Within r2SCAN+rVV10, O/Si₀.₅Ge₀.₅(100)-p(2×2) (buckled dimers) at 19.6 O nm⁻², from the clean surface (1.23 nm² cell) (remark: a rebuilt layer, which a real surface needn't reach; one random arrangement of the alloy; this method missed its lab check on level shifts) is found to have a vacuum level offset between the modified and unmodified surfaces (modified minus unmodified), referenced to the bulk-like region of the slab of -0.08 eV.
Within r2SCAN+rVV10, clean hexagonal La₂O₃(0001) after uptake of 11.6 HCl/nm² (1.20 nm² cell) (remark: a rebuilt layer, which a real surface needn't reach) is found to have a vacuum level offset between the modified and unmodified surfaces (modified minus unmodified), referenced to the bulk-like region of the slab of 1.28 eV.
Within rev-vdW-DF2//r2SCAN+rVV10, β-Si₃N₄(0001) with 6.0 OH and 6.0 NH per nm², after adsorbing 5.3 HF per nm² (1.50 nm² cell) (remark: a rebuilt layer, which a real surface needn't reach; the starting surface has a lower form) is found to have a vacuum level offset between the modified and unmodified surfaces (modified minus unmodified), referenced to the bulk-like region of the slab of -1.09 eV.
Within RPBE//r2SCAN+rVV10, the fluorinated monoclinic ZrO₂(001) surface bearing 7.5 bridging F/nm², after 2.8 O/nm² were each substituted by 2 F (1.07 nm² cell) (remark: a rebuilt layer, which a real surface needn't reach) is found to have a vacuum level offset between the modified and unmodified surfaces (modified minus unmodified), referenced to the bulk-like region of the slab of 0.92 eV.
Ge(100) 2×1 with both atoms of every dimer bearing one H, and Cl in place of 1.6 H per nm² (1.28 nm² cell) was studied in r2SCAN+rVV10 (remark: this method missed its lab check on level shifts), where its vacuum level offset between the modified and unmodified surfaces (modified minus unmodified), referenced to the bulk-like region of the slab equals 0.59 eV.
amorphous Si2N2O with 1.7 NH2, 3.4 OH and 3.4 NH per nm², after adsorbing 6.8 HCl per nm² (1.18 nm² cell) was studied in HSE06//r2SCAN+rVV10 (remark: a rebuilt layer, which a real surface needn't reach; one patch of a glass that a learned potential made; the starting surface has a lower form), where its vacuum level offset between the modified and unmodified surfaces (modified minus unmodified), referenced to the bulk-like region of the slab equals 1.33 eV.
the initially bare TiO₂-terminated tetragonal SrTiO₃(001) surface with 2 F in place of each of 0.8 O per nm² (1.21 nm² cell) was studied in HSE06//r2SCAN+rVV10, where its vacuum level offset between the modified and unmodified surfaces (modified minus unmodified), referenced to the bulk-like region of the slab equals 0.45 eV.
hydroxylated m-HfO₂(001) (7.6 bridging OH nm⁻²) after exchange of 1.9 OH nm⁻² for Br (1.05 nm² cell) was studied in rev-vdW-DF2//r2SCAN+rVV10, where its vacuum level offset between the modified and unmodified surfaces (modified minus unmodified), referenced to the bulk-like region of the slab equals 0.38 eV.
initially bare amorphous Al2O3, after adsorbing 14.4 HCl per nm² (1.11 nm² cell) was studied in RPBE//r2SCAN+rVV10 (remark: a rebuilt layer, which a real surface needn't reach; one patch of a glass that a learned potential made), where its vacuum level offset between the modified and unmodified surfaces (modified minus unmodified), referenced to the bulk-like region of the slab equals 1.72 eV.
H-saturated 4H-SiC(000-1) (one H on each topmost C) after 4.1 HCl/nm² of adsorption (0.98 nm² cell) was studied in HSE06//r2SCAN+rVV10 (remark: a rebuilt layer, which a real surface needn't reach; on the hexagonally stacked one of this polytype's two terraces; r2SCAN+rVV10 missed its lab check on level shifts), where its vacuum level offset between the modified and unmodified surfaces (modified minus unmodified), referenced to the bulk-like region of the slab equals 1.40 eV.
Within rev-vdW-DF2//r2SCAN+rVV10, the hydroxylated MgO(111) surface (13.1 bridging OH per nm²) after substitution of 13.1 OH per nm² with Br (0.92 nm² cell) (remark: a rebuilt layer, which a real surface needn't reach) is found to have a vacuum level offset between the modified and unmodified surfaces (modified minus unmodified), referenced to the bulk-like region of the slab of 3.73 eV.
Within r2SCAN+rVV10, rearranged fluorinated wurtzite ZnO(10-10) with surface F, after HF adsorption to a coverage of 0.7 nm⁻² (1.34 nm² cell) (remark: a rebuilt layer, which a real surface needn't reach) is found to have a vacuum level offset between the modified and unmodified surfaces (modified minus unmodified), referenced to the bulk-like region of the slab of -0.03 eV.
a rearranged configuration of a-InGaZnO₄ with surface OH after HCl adsorption at 6.9 molecules/nm² (1.16 nm² cell) was studied in HSE06//r2SCAN+rVV10 (remark: a rebuilt layer, which a real surface needn't reach; one patch of a glass that a learned potential made), where its vacuum level offset between the modified and unmodified surfaces (modified minus unmodified), referenced to the bulk-like region of the slab equals 1.76 eV.
Within r2SCAN+rVV10, AlN(10-10) whose top Al and N atoms carry one NH₂ and one H respectively, after Br has displaced 1.1 NH₂ per nm² (0.93 nm² cell) is found to have a vacuum level offset between the modified and unmodified surfaces (modified minus unmodified), referenced to the bulk-like region of the slab of 0.50 eV.
the α-quartz SiO₂(0001) slab with 9.7 F per nm², in which 4.2 O per nm² had each been exchanged for 2 F (1.44 nm² cell) was studied in RPBE//r2SCAN+rVV10, where its vacuum level offset between the modified and unmodified surfaces (modified minus unmodified), referenced to the bulk-like region of the slab equals 0.03 eV.
Within RPBE//r2SCAN+rVV10, Br adsorbed on clean Si(111)-2×2 (adatom and rest-atom structure), 5.2 atoms/nm² (1.53 nm² cell) (remark: a rebuilt layer, which a real surface needn't reach; r2SCAN+rVV10 missed its lab check on level shifts) is found to have a vacuum level offset between the modified and unmodified surfaces (modified minus unmodified), referenced to the bulk-like region of the slab of 0.44 eV.